First-principles data

DFT-r2SCAN run on CsCdHgGaSe4 (No. 5) (remark: doubtful: the cell and its end members may not have kept one structure) finished: energy of mixing from CsHg2GaSe4 and CsCd2GaSe4 in the I222 structure = 8.977 meV/atom